{"compound": "tetragonal Bi2La3Te3", "space_group": "P4/nmm, tetragonal", "method": "r2SCAN+rVV10", "magnetization M [Bohr magnetons per atom]": 0.00}
{"compound": "Sr3Nb3Mo4S14F3", "space_group": "P-6", "system": "temperature: 300", "method": "hybrid DFT (HSE06)", "κL along c at 300 K (HSE06, phonon BTE) [W/m·K]": 0.18}
{"compound": "orthorhombic TaCuCs2Se4", "space_group": "Fddd, orthorhombic", "method": "DFT (r2SCAN)", "mean atomic volume [Å^3/atom]": 34.3}
{"compound": "hexagonal MoScC2", "space_group": "P63/mmc, hexagonal", "method": "DFT (r2SCAN)", "ρ [g/cc]": 6.18, "decomposition energy ΔEd (compound minus competing phases) [meV per atom]": 7, "atomisation energy per atom [eV/atom]": 6.67, "total DOS at the Fermi energy [per eV per atom]": 0.69}
{"compound": "rhombohedral dicalcium nitride", "space_group": "R-3m, rhombohedral", "system": "spin-orbit: if heavy", "method": "DFT (r2SCAN)", "r2SCAN electron-phonon resistivity at 300 K in the lowest-resistivity direction, including any SOC correction [uOhm cm]": 6.71, "maximum-to-minimum directional resistivity ratio from r2SCAN with any spin-orbit coupling correction": 21.25, "phonon-limited resistivity at 77 K from the Ziman formula (r2SCAN, including any spin-orbit correction) [uOhm cm]": 0.88, "d ln ρe-ph/dT at T = 300 K (r2SCAN, SOC-corrected where applicable) [% per K]": 0.410, "Drude momentum relaxation time of electrons at 300 K in r2SCAN, with any spin-orbit coupling correction included [fs]": 62.6, "r2SCAN plasma energy including any spin-orbit correction [eV]": 2.82}
{"compound": "cubic cadmium sulfide", "space_group": "F-43m, cubic", "method": "an optimally tuned hybrid (PBE-based)", "tuned short-range exact-exchange admixture [%]": 29.6, "mean-square spread of the Wannier orbital chosen for optimal tuning [Å²]": 2.86}
{"compound": "CrRh3", "space_group": "P63/mmc", "method": "DFT (r2SCAN)", "magnetization M [Bohr magnetons per atom]": 0.00}
{"compound": "hexagonal Ti3Si", "space_group": "P63/mmc, hexagonal", "method": "DFT (r2SCAN)", "E_form [eV/atom]": -0.48}
{"compound": "orthorhombic Au2RaSiS4", "space_group": "I222, orthorhombic", "method": "DFT (r2SCAN)", "elastic shear modulus [GPa]": 12, "elastic modulus [GPa]": 31}
{"compound": "LiMnF3", "space_group": "Cc", "method": "r2SCAN+U", "elastic shear modulus [GPa]": 28, "elastic modulus [GPa]": 73}
{"compound": "monoclinic YCI", "space_group": "P21/c, monoclinic", "method": "r2SCAN+D4", "elastic shear modulus [GPa]": 14, "elastic modulus [GPa]": 35}
{"compound": "tetragonal Be2CuBSe4", "space_group": "I-42m, tetragonal", "method": "r2SCAN+rVV10", "ρ [g/cc]": 5.00, "decomposition energy ΔEd (compound minus competing phases) [meV per atom]": 22, "atomisation energy per atom [eV/atom]": 4.18}